Computed values

Formula; System; Method; Remark; IR band strength gained per cell, quoted for a single line with the same peak height [km/mol]
hydroxylated α-Al2O3(0001), with 15.3 bridging OH per nm²; gain peak (mostly the antisymmetric C-H stretch of CH2 bonded to two C) in the infrared difference spectrum (after less before, reacting groups only, field normal to the surface, 20 cm-1 line width) of the step O-H* + Ru(EtCp)2 → O-Ru(EtCp)* + EtCpH, 1.4 nm² cell; r2SCAN+rVV10; "not checked against measurements; the product may have lower forms"; 17
amorphous SiO2 with 4.1 OH per nm²; gain peak (mostly the O-C stretch of CH3 bonded to O) in the infrared difference spectrum (after less before, reacting groups only, field normal to the surface, 20 cm-1 line width) of the step O-H* + SiMe3(OMe) → O-SiMe2(OMe)* + CH4, 1.5 nm² cell; r2SCAN+rVV10; "not checked against measurements; one small patch, and a learned potential made the glass; the product may have lower forms"; 8.2
monoclinic HfO2(001) after amination, bearing bridging NH2 at 3.8 nm⁻² and bridging OH at 3.8 nm⁻²; gain peak (mostly the umbrella of CH3 bonded to Si) in the infrared difference spectrum (after less before, reacting groups only, field normal to the surface, 20 cm-1 line width) of the step N-H* + SiMe3(NMe2) → N-SiMe3* + HNMe2, cell area 1.1 nm²; r2SCAN+rVV10; "not checked against measurements; the product may have lower forms"; 12
β-Si3N4(0001) (NH2: 6.0 nm⁻², NH: 6.0 nm⁻²); gain peak (mostly the symmetric C-H stretch of CH3 bonded to C) in the infrared difference spectrum (after less before, reacting groups only, field normal to the surface, 20 cm-1 line width) of the step Ru(dmbd)(CO)3 → Ru(dmbd)(CO)2* + CO (dmbd = 2,3-dimethylbutadiene), cell area 1.5 nm²; r2SCAN+rVV10; "not checked against measurements; the product may have lower forms"; 13